Calculated properties

low-density non-crystalline InGaZnO4 (mass density 5.53 g/cm³), In atom (bonded to 4 O at 2.01 to 2.14 Å), quenched sample no. 7, free of defects | r2SCAN (remark: such values missed their lab check, which had only other elements; a learned potential made the glass) | ¹¹⁵In nuclear quadrupole coupling constant (C_Q): 319 MHz | quadrupolar asymmetry: 0.65